Calculated properties

| Compound | System | Theory | Remark | Ground-state Bader charge of Rh [e] | q_Bader(Rh) with the core hole (hole charge included) [e] |
|---|---|---|---|---|---|
| bare Rh(111) | surface Rh atom (bonded to H and 9 Rh; level with the adsorbate-free surface's top heavy atom; one of 4 alike) beside reacted SiH2Cl2 (split into Cl2Si (on Rh) and 2 × H (on Rh)), coverage 1.01 per nm² | r2SCAN on r2SCAN+rVV10 geometries | other products may be lower | 0.00 | -0.12 |